Simulation summary

With HSE06 ΔSCF on r²SCAN geometries, we obtain for the Ba_{Hf}-Sn_{Hf} associate in monoclinic HfO2 in P2_1/c (charge -2, atom: Sn with 6 O at 1.95 to 2.17 Å, part of the defect) (remark: such values missed their lab check, which had only other elements) a ΔE_B(Sn 3d) relative to Sn_Hf (q = 0) of -0.51 eV.